DFT results

Q: What does GGA-PBEsol give for YTeCl (space group P4/nmm)?
A: The bulk modulus B is 70 GPa.

Task: estimate the HSE06+BSE result for LuF<sub>3</sub> (space group Pm-3m) (R-3c symmetry prior to optimization) (remark: doubtful).
Answer: binding energy of the lowest zero-momentum exciton 4.141 eV, lowest bright exciton energy 5.107 eV and index of refraction n at a wavelength of 589 nm accounting for electron-hole attraction 1.504
In the lab, LuF3 (Pnma) shows a refractive index of 1.525 (at 589 nm, only one index listed).

Task: estimate the PET-OMat-S (machine-learned potential) result for LaAgSe<sub>2</sub> (space group P2/m) (remark: without LO-TO splitting).
Answer: highest phonon wavenumber at q = 0 (without LO–TO splitting) 170 1/cm

Q: What does HSE06+BSE give for Sc<sub>2</sub>O<sub>3</sub> (space group C2/m)?
A: The binding energy of the lowest zero-momentum exciton is 0.696 eV, the lowest bright exciton energy is 5.044 eV and the index of refraction n at a wavelength of 589 nm accounting for electron-hole attraction is 2.070.
Experimentally, Sc2O3 (Ia-3) has a refractive index of 1.88 (at 550 nm).

Q: What does r²SCAN+SOC give for SnSi<sub>6</sub>C (space group P3m1)?
A: The E<sub>form</sub> is 0.42 eV per atom.

Task: estimate the rev-vdW-DF2 result for Hf6Sc2In (space group Immm) (remark: doubtful: it includes the strain energy of another functional's geometry).
Answer: E<sub>form</sub> -0.10 eV per atom

Q: What does MS0 give for Hg2Mg2STe2Se (space group Amm2)?
A: The E<sub>form</sub> is -0.69 eV per atom.

Q: What does r²SCAN give for V<sub>3</sub>Se (space group Pm-3n) (lattice parameters set to Nb<sub>3</sub>Se values)?
A: The minimum optical phonon frequency ω<sub>min</sub> at the Γ point (imaginary modes negative) is -86.90 1/cm.

Task: estimate the r²SCAN result for Ba<sub>3</sub>In<sub>2</sub>Zn (space group P4/mmm) (lattice parameters set to Ba<sub>3</sub>Mg<sub>2</sub>Zn values).
Answer: density of states N(E) averaged over approximately E<sub>F</sub> ± 0.2 eV 0.841 states/eV per atom, Drude ħω_p (rms average over x, y and z) 3.841 eV, intraband plasma energy for polarisation parallel to the basal plane 3.934 eV, free-carrier plasma energy in the c direction 3.647 eV, bulk resistivity × MFP, directional mean 18.55 10⁻¹⁶ Ω m² and basal-plane ρλ 17.45 10⁻¹⁶ Ω m²

Q: What does optPBE-vdW give for ordered W<sub>0.75</sub>Mo<sub>0.25</sub>S<sub>0.5</sub>Se<sub>1.5</sub> (space group P3m1) ((0001) in-plane biaxial strain of +1.5%, no out-of-plane cell relaxation)?
A: The theoretical bandgap is 0.33 eV.

Q: What does SevenNet-l3i5 (machine-learned potential) give for Ta<sub>3</sub>Nb<sub>2</sub>CN<sub>4</sub> (space group P3m1)?
A: The E<sub>form</sub> is -0.94 eV per atom.

Q: What does DFT-LDA give for ordered Ba<sub>3</sub>Sr<sub>0.5</sub>Ca<sub>1.5</sub>Mg (space group Imm2) (remark: doubtful: it includes the strain energy of another functional's geometry)?
A: The enthalpy of mixing ΔH<sub>mix</sub> from the F-43m end members Ba<sub>2</sub>SrCa and Ba<sub>2</sub>MgCa is 21.59 meV/atom.

Q: What does GGA-PBEsol give for BaAu<sub>2</sub>P<sub>2</sub> (space group P2<sub>1</sub>/m)?
A: The density of states N(E) averaged over approximately E<sub>F</sub> ± 0.2 eV is 0.441 states/eV per atom.

Q: What does DFT-LDA give for Y<sub>2</sub>PdGe (space group Amm2)?
A: The average volume per atom is 21.5 Å^3/atom.

Q: What does r²SCAN give for BiTeF (space group P6<sub>3</sub>mc) (biaxially strained by -2% in the (0001) plane) (remark: without LO-TO splitting)?
A: The highest phonon wavenumber at q = 0 (without LO–TO splitting) is 223 1/cm.

Q: What does GFN1-xTB (tight binding) give for In<sub>4</sub>AlGaN<sub>6</sub> (space group Pm) (under uniaxial strain of -1% in the [100] direction)?
A: The average volume per atom is 15.5 Å^3/atom.